{"compound": "β-phase Si₃N₄ (101̄0) surface with areal densities of 4.5 NH₂/nm² and 4.5 NH/nm²", "system": "band of the bend of NH bonded to two Si (one mode per cell) at the reacting site after the step N-H* + SiMe3(NMe2) → N-SiMe3* + HNMe2, supercell cross-section 1.3 nm²", "method": "DFT-PBEsol", "remark": "not checked against measurements; the product may have lower forms; rough, from few k-points", "infrared intensity (per cell, summed over both in-plane directions) [km/mol]": 44}
{"compound": "(101)-oriented alpha-cristobalite SiO₂ with a silanol number of 4.9 OH/nm2 (all single silanols)", "system": "reaction O-AlMeCl* + H2O2 → O-AlCl(OOH)* + CH4 (co-reactant's ligand exchange; following O-H* + AlMe2Cl → O-AlMeCl* + CH4; the grafted Al is bonded to one O and one OH of the surface), slab area 1.63 nm² per cell", "method": "transition-state theory on RPBE//r2SCAN+rVV10", "remark": "r2SCAN+rVV10 missed its lab check on barriers", "log10 of the rate constant of crossing the barrier in s⁻¹ (from the adsorbed state, 300 °C)": 4.7, "log10 of the rate constant of crossing the barrier in s⁻¹ (from the adsorbed state, 400 °C)": 5.8}
{"compound": "a shorted capacitor of wurtzite Al0.67Sc0.33N (0001) between VN(001) electrodes", "system": "8 cation planes thick, ordered alloy with zigzag chains of the rarer cation, rock-salt VN strained to fit the film, abrupt single-domain model", "method": "PBEsol with a finer k-mesh on r2SCAN+rVV10 geometries", "remark": "the same calculation in r2SCAN+rVV10 missed its lab check; sensitive to spin; includes any change in the interface's bonding", "change in the electron barrier on polarization switching (pointing away from the electrode minus toward it) [eV]": 0.68}
{"compound": "surface obtained by adding 0.8 HCl units per nm² to clean Ge(100) with p(2×2) dimer buckling", "system": "recoil ejection of GeCl from the surface, recoil: 6.716 eV to whole GeCl, direction: outward normal, Ge-Ge bonds to surface: 3, depth of group's Ge below highest atom: 2.04 Å, cell: 1.28 nm², temperature: 0 K, one trajectory", "method": "r2SCAN molecular dynamics", "rise of the GeCl (at 16.19 fs) [Å]": 0.55, "rise of the GeCl (at 31.59 fs) [Å]": 1.02, "rise of the GeCl (at 51.39 fs) [Å]": 1.53, "rise of the GeCl (at 73.39 fs) [Å]": 2.02, "rise of the GeCl (at 99.79 fs) [Å]": 2.54, "rise of the GeCl (at 128.39 fs) [Å]": 3.01}